Calculated properties

## B- and P-doped silica glass with B:P:Si = 3:2:14 (simulated as Si$_{28}$B$_{6}$P$_{4}$O$_{75}$), one CH4 molecule, guest stationary in the most stable position of one cell, its centre 3.03 Å from the nearest atom of the empty glass, nearest guest–host pair H–O at 2.47 Å
r2SCAN+rVV10 results
remark: the glass is a bond-switching model
harmonic wavenumber ν̃ of the 13th highest guest mode in a rigid glass matrix: 150 cm-1
harmonic wavenumber ν̃ of the 14th highest guest mode in a rigid glass matrix: 120 cm-1
harmonic wavenumber ν̃ of the 15th highest guest mode in a rigid glass matrix: 90 cm-1

## non-crystalline SiO$_{2}$ of normal mass density from a bond-switching simulation, one H2O molecule, guest stationary in the most stable position of one cell, its centre 2.93 Å from the nearest atom of the empty glass, nearest guest–host pair H–O at 2.04 Å
r2SCAN+rVV10 results
remark: the glass is a bond-switching model
maximum guest harmonic frequency in the frozen-host approximation: 3790 cm-1
ω$_{harm}$ of the guest (2nd highest mode, fixed host): 3690 cm-1
3rd largest harmonic wavenumber of the guest species with the host immobilized: 1630 cm-1
harmonic wavenumber ν̃ of the 4th highest guest mode in a rigid glass matrix: 440 cm-1
harmonic wavenumber ν̃ of the 5th highest guest mode in a rigid glass matrix: 390 cm-1
harmonic wavenumber ν̃ of the 6th highest guest mode in a rigid glass matrix: 310 cm-1

## amorphous SiOCN with 11% H (modelled as Si40O40N18C10H14), one NH3 molecule, at one cell's bottleneck, in a ring of 8 Si, 2 C, 1 N and 5 O atoms, centred 2.22 Å from the nearest atom of the undisturbed glass, closest contact H to N 1.91 Å, at the transition state
r2SCAN+rVV10 results
remark: the glass is a bond-switching model
harmonic wavenumber ν̃ of the 7th highest guest mode in a rigid glass matrix: 550 cm-1
harmonic wavenumber ν̃ of the 8th highest guest mode in a rigid glass matrix: 430 cm-1
harmonic wavenumber ν̃ of the 9th highest guest mode in a rigid glass matrix: 330 cm-1
harmonic wavenumber ν̃ of the 10th highest guest mode in a rigid glass matrix: 300 cm-1
harmonic wavenumber ν̃ of the 11th highest guest mode in a rigid glass matrix: 200 cm-1

## a-SiC:H with 42 at.% H (modeled as Si$_{40}$C$_{44}$H$_{60}$), one HCl molecule, guest stationary in the most stable position of one cell, its centre 2.25 Å from the nearest atom of the empty glass, nearest guest–host pair H–C at 1.79 Å
r2SCAN+rVV10 results
remark: the glass is a bond-switching model; for the intact gas, which may also react with the glass
maximum guest harmonic frequency in the frozen-host approximation: 1910 cm-1
ω$_{harm}$ of the guest (2nd highest mode, fixed host): 720 cm-1
3rd largest harmonic wavenumber of the guest species with the host immobilized: 660 cm-1
harmonic wavenumber ν̃ of the 4th highest guest mode in a rigid glass matrix: 200 cm-1
harmonic wavenumber ν̃ of the 5th highest guest mode in a rigid glass matrix: 130 cm-1
harmonic wavenumber ν̃ of the 6th highest guest mode in a rigid glass matrix: 90 cm-1

## amorphous GeS2, one H2 molecule, at one cell's bottleneck, in a ring of 9 Ge and 9 S atoms, centred 2.64 Å from the nearest atom of the undisturbed glass, closest contact H to S 2.81 Å, at the transition state
r2SCAN+rVV10 results
remark: a learned potential made the glass; one of the path's saddles is unconfirmed, so the barrier may be too low
maximum guest harmonic frequency in the frozen-host approximation: 4410 cm-1
ω$_{harm}$ of the guest (2nd highest mode, fixed host): 490 cm-1
3rd largest harmonic wavenumber of the guest species with the host immobilized: 180 cm-1

## hydrogenated amorphous silicon (a-Si:H) containing 10% hydrogen (H$_{12}$Si$_{108}$ supercell), one triplet O2 molecule, guest stationary in the most stable position of one cell, its centre 2.22 Å from the nearest atom of the empty glass, nearest guest–host pair O–H at 2.35 Å
r2SCAN+rVV10 results
remark: a learned potential made the glass; the search can miss sites where the gas takes an electron or reacts; for the intact gas, which may also react with the glass
maximum guest harmonic frequency in the frozen-host approximation: 1450 cm-1
ω$_{harm}$ of the guest (2nd highest mode, fixed host): 170 cm-1
3rd largest harmonic wavenumber of the guest species with the host immobilized: 130 cm-1
harmonic wavenumber ν̃ of the 4th highest guest mode in a rigid glass matrix: 100 cm-1
harmonic wavenumber ν̃ of the 5th highest guest mode in a rigid glass matrix: 80 cm-1
harmonic wavenumber ν̃ of the 6th highest guest mode in a rigid glass matrix: 60 cm-1

## amorphous porous organosilicate (SiCOH) with a 2:3 molar ratio of methyl groups to silicon (Si$_{27}$C$_{18}$O$_{45}$H$_{54}$ structural model), one H2O molecule, one cell's bottleneck site, center-to-nearest-atom distance 1.65 Å in the unperturbed glass, closest contact pair H/H at 2.36 Å, evaluated at the saddle point
r2SCAN+rVV10 results
remark: the glass is a bond-switching model; a lower path may be missing
maximum guest harmonic frequency in the frozen-host approximation: 3860 cm-1
ω$_{harm}$ of the guest (2nd highest mode, fixed host): 3750 cm-1
3rd largest harmonic wavenumber of the guest species with the host immobilized: 1620 cm-1
harmonic wavenumber ν̃ of the 4th highest guest mode in a rigid glass matrix: 310 cm-1
harmonic wavenumber ν̃ of the 5th highest guest mode in a rigid glass matrix: 240 cm-1
harmonic wavenumber ν̃ of the 6th highest guest mode in a rigid glass matrix: 210 cm-1

## vitreous Si$_{4}$O$_{5}$N$_{2}$, one Kr atom, saddle-point configuration at one model cell's migration bottleneck, inside a ring containing 6 Si, 1 N and 5 O, centre 1.96 Å from the nearest atom of the guest-free glass, minimum guest–host distance 2.61 Å (Kr–O)
r2SCAN+rVV10 results
remark: a learned potential made the glass
maximum guest harmonic frequency in the frozen-host approximation: 230 cm-1
ω$_{harm}$ of the guest (2nd highest mode, fixed host): 170 cm-1

## amorphous carbon hydrogenated to 36 at.% H (model composition C$_{96}$H$_{54}$), one Kr atom, bottleneck in one glass model, ring made of 21 carbon atoms, centred 1.72 Å from the nearest unperturbed host atom, closest guest–host contact Kr–H at 2.11 Å, transition-state structure
r2SCAN+rVV10 results
remark: the glass is a bond-switching model
maximum guest harmonic frequency in the frozen-host approximation: 240 cm-1
ω$_{harm}$ of the guest (2nd highest mode, fixed host): 130 cm-1

## phosphosilicate glass with one P to eight Si (modelled as Si32P4O74), one Ne atom, at one cell's lowest site, centred 2.95 Å from the nearest atom of the undisturbed glass, closest contact Ne to O 2.96 Å, at rest
r2SCAN+rVV10 results
remark: the glass is a bond-switching model
maximum guest harmonic frequency in the frozen-host approximation: 90 cm-1
ω$_{harm}$ of the guest (2nd highest mode, fixed host): 70 cm-1
3rd largest harmonic wavenumber of the guest species with the host immobilized: 40 cm-1

## a-SiCN:H with 21 at.% H (modeled as Si$_{46}$N$_{32}$C$_{26}$H$_{28}$), one NH3 molecule, most stable site in a single supercell, center 1.57 Å from the nearest unperturbed host atom, shortest guest–host distance d(H–H) = 1.62 Å, static
r2SCAN+rVV10 results
remark: the glass is a bond-switching model; bonds of the glass change; for the intact gas, which may also react with the glass
maximum guest harmonic frequency in the frozen-host approximation: 3420 cm-1
ω$_{harm}$ of the guest (2nd highest mode, fixed host): 3120 cm-1
3rd largest harmonic wavenumber of the guest species with the host immobilized: 2350 cm-1
harmonic wavenumber ν̃ of the 4th highest guest mode in a rigid glass matrix: 1560 cm-1
harmonic wavenumber ν̃ of the 5th highest guest mode in a rigid glass matrix: 1470 cm-1
harmonic wavenumber ν̃ of the 6th highest guest mode in a rigid glass matrix: 1290 cm-1

## Si$_{44}$N$_{62}$H$_{26}$ model of a-SiN:H with 20% hydrogen content, one Kr atom, guest stationary in the most stable position of one cell, its centre 3.13 Å from the nearest atom of the empty glass, nearest guest–host pair Kr–H at 3.13 Å
r2SCAN+rVV10 results
remark: the glass is a bond-switching model
maximum guest harmonic frequency in the frozen-host approximation: 50 cm-1
ω$_{harm}$ of the guest (2nd highest mode, fixed host): 30 cm-1